[RPBE//r²SCAN+rVV10] α-AlF3 (11-20), reaction Al* + 3 F* + 2 CH4(g) → Al vacancy + AlF(CH3)2(g) + 2 HF(g) at a top Al atom (originally bonded to 5 F), surface area of 1.39 nm² per cell (remark: r2SCAN+rVV10 missed its lab check on which materials etch): overall reaction energy per atom removed = 5.78 eV